First-principles data

Q: What does DFT (r2SCAN) give for a neutral titanium antisite on the zirconium site (TiZr) in Zr3TiC4 (Pm-3m, cubic) (32-site supercell, all Δμ = 0 relative to the elemental phases)?
A: The defect formation energy is 0.34 eV.

Q: What does DFT (LDA) give for a neutral Cu vacancy in CuAl7 (C2/m) (32-atom cell, Al-rich) (remark: doubtful: it includes the strain energy of another functional's geometry)?
A: The defect formation energy is 0.67 eV.

Q: What does DFT-PBE give for a neutral vacancy on the oxygen sublattice (VO) (next to 2 Zr) in Ba2ZrTiO6 (P4mm, tetragonal) (30-site supercell, all Δμ = 0 relative to the elemental phases)?
A: The defect formation energy is 6.53 eV.

Q: What does PET-OMat-S (machine-learned potential) give for a neutral vacancy on the indium sublattice (VIn) (site 1 of 2) in In2GaAlN4 (I-4, tetragonal) (32-site supercell, all Δμ = 0 relative to the elemental phases) (remark: doubtful: the cell isn't fully relaxed)?
A: The defect formation energy is 5.15 eV.

Q: What does DFT (r2SCAN) give for a neutral aluminum antisite on the gallium site (AlGa) (site 3 of 3) in Ga3AlO6 (R3, rhombohedral) (40-site supercell, all Δμ = 0 relative to the elemental phases) (remark: doubtful: it includes the strain energy of another functional's geometry)?
A: The defect formation energy is -2.90 eV.

Q: What does LAK give for a neutral vacancy on the sulfur sublattice (VS) in ZrSiS (P4/nmm, tetragonal) (24-site supercell, all Δμ = 0 relative to the elemental phases) (remark: doubtful: it includes the strain energy of another functional's geometry)?
A: The defect formation energy is 3.56 eV.

Task: estimate the DFT (r2SCAN) result for a neutral sulfur interstitial (S_i) in Cd2Zn2SSe3 (Pm, monoclinic) (32-site supercell, all Δμ = 0 relative to the elemental phases).
Answer: defect formation energy 1.22 eV

Task: estimate the SevenNet-0 (machine-learned potential) result for a neutral S vacancy (next to 6 Lu) in Lu3ScS4 (Pm-3m) (32-atom cell, from the pure elements).
Answer: defect formation energy 3.95 eV

Task: estimate the DFT (LDA) result for a neutral N interstitial in TiTaAl6 (Cmmm) (32-atom cell, from the pure elements).
Answer: defect formation energy -0.67 eV

Q: What does DFT-PBE give for a neutral vacancy on the oxygen sublattice (VO) in ZnCr2O4 (Fd-3m, cubic) (28-site supercell, all Δμ = 0 relative to the elemental phases) (remark: not the ground state; doubtful: it includes the strain energy of another functional's geometry)?
A: The defect formation energy is 4.53 eV.

Task: estimate the DFT-PBE result for a neutral germanium interstitial (Ge_i) in GeSi3 (Amm2, orthorhombic) (Ge-rich chemical potentials, 32 atoms per supercell, biaxial ε∥ = +0.75% in (11-20)) (remark: doubtful: it includes the strain energy of another functional's geometry).
Answer: defect formation energy 3.25 eV

Task: estimate the DFT-PBEsol result for a neutral tin antisite on the germanium site (SnGe) (site 3 of 3) in Sn3Ge3N8 (Pm, monoclinic) (28-site supercell, all Δμ = 0 relative to the elemental phases).
Answer: defect formation energy 0.74 eV

Q: What does PET-OMat-S (machine-learned potential) give for a neutral In vacancy in YScInN3 (P3m1) (24-atom cell, from the pure elements)?
A: The defect formation energy is 4.60 eV.

Task: estimate the PET-OMat-S (machine-learned potential) result for a neutral Te vacancy (site 1 of 4) in WMo3Te8 (P-6m2) (36-atom cell, from the pure elements) (remark: doubtful: it includes the strain energy of another functional's geometry).
Answer: defect formation energy 2.07 eV

Task: estimate the SevenNet-0 (machine-learned potential) result for a neutral vacancy on the tin sublattice (VSn) (next to 1 Si and 3 Sn) in Sn2GeSi (R3m, rhombohedral) (28-site supercell, all Δμ = 0 relative to the elemental phases).
Answer: defect formation energy -0.05 eV

Q: What does DFT (r2SCAN) give for neutral carbon in an interstitial position (C_i) in WMoN2 (P3m1, trigonal) (36-site supercell, all Δμ = 0 relative to the elemental phases)?
A: The defect formation energy is 0.60 eV.

Q: What does DFT-PBEsol give for a neutral vacancy on the tantalum sublattice (VTa) (site 2 of 2) in Ta2WMoP4 (Amm2, orthorhombic) (24-site supercell, all Δμ = 0 relative to the elemental phases)?
A: The defect formation energy is 3.51 eV.

Q: What does DFT-PBEsol give for a neutral vacancy on the nickel sublattice (VNi) in CoNiSi4 (P4/mmm, tetragonal) (24-site supercell, all Δμ = 0 relative to the elemental phases)?
A: The defect formation energy is 2.68 eV.

Task: estimate the MACE-MPA-0+D3(BJ) (machine-learned potential) result for a neutral vacancy on the tin sublattice (VSn) in PbSnO3 (Cmcm, orthorhombic) (30-site supercell, all Δμ = 0 relative to the elemental phases).
Answer: defect formation energy 7.38 eV

Q: What does SevenNet-l3i5 (machine-learned potential) give for a neutral vacancy on the silicon sublattice (VSi) (site 2 of 7) in Ge3Si7 (Cm, monoclinic) (Si-rich case, periodic cell with 30 atoms)?
A: The defect formation energy is 2.53 eV.

Q: What does PET-OMat-S (machine-learned potential) give for a neutral rubidium interstitial (Rb_i) in RbSn2AsBr2 (P-6m2, hexagonal) (24-site supercell, all Δμ = 0 relative to the elemental phases)?
A: The defect formation energy is -0.47 eV.

Task: estimate the MACE-MPA-0+D3(BJ) (machine-learned potential) result for a neutral vacancy on the oxygen sublattice (VO) (next to 1 Si and 2 Sn) in Sn2GeSiO8 (Cmmm, orthorhombic) (24-site supercell, all Δμ = 0 relative to the elemental phases).
Answer: defect formation energy 4.18 eV

Task: estimate the r²SCAN+D3(BJ) result for a neutral lead interstitial (Pb_i) in PbBi4Te7 (P-3m1, trigonal) (36-site supercell, all Δμ = 0 relative to the elemental phases).
Answer: defect formation energy 1.50 eV

Task: estimate the DFT (LDA) result for a neutral magnesium antisite on the zinc site (MgZn) (site 2 of 3) in MgHgZn3S5 (Cm, monoclinic) (30-site supercell, all Δμ = 0 relative to the elemental phases) (remark: doubtful: it includes the strain energy of another functional's geometry).
Answer: defect formation energy -1.38 eV

Q: What does MACE-MPA-0 (machine-learned potential) give for a neutral vacancy on the aluminum sublattice (VAl) in In2AlN3 (P3m1, trigonal) (24-site supercell, all Δμ = 0 relative to the elemental phases)?
A: The defect formation energy is 7.77 eV.

Task: estimate the DFT-PBEsol result for a neutral Ir-on-Re antisite in Hf2ReIr (Fm-3m) (32-atom cell, from the pure elements).
Answer: defect formation energy -0.62 eV

Task: estimate the DFT-PBE result for a neutral Ti vacancy in TiN (I4/mmm) (under +3.6% of biaxial strain in the (001) plane, 32-atom cell, Ti-rich).
Answer: defect formation energy 3.51 eV

Q: What does SevenNet-l3i5 (machine-learned potential) give for a neutral vacancy on the selenium sublattice (VSe) in SrSe2 (I4/mcm, tetragonal) (Se-rich case, periodic cell with 24 atoms)?
A: The defect formation energy is 0.71 eV.

Q: What does DFT-PBEsol give for a neutral O vacancy (site 6 of 6) in HgZnSeSO8 (Pm) (24-atom cell, from the pure elements)?
A: The defect formation energy is 0.99 eV.

Task: estimate the PET-OMAD-S (machine-learned potential) result for a neutral vacancy on the platinum sublattice (VPt) in fluorite-type PtAl2 (Pt-rich case, periodic cell with 24 atoms).
Answer: defect formation energy 3.63 eV

Q: What does DFT-PBE give for a neutral bismuth antisite on the selenium site (BiSe) in Bi2O2Se (I4/mmm, tetragonal) (25-site supercell, all Δμ = 0 relative to the elemental phases)?
A: The defect formation energy is 2.53 eV.

Q: What does DFT-PBE give for neutral copper in an interstitial position (Cu_i) in K2MgZnF6 (Fm-3m, cubic) (30-site supercell, all Δμ = 0 relative to the elemental phases)?
A: The defect formation energy is 4.86 eV.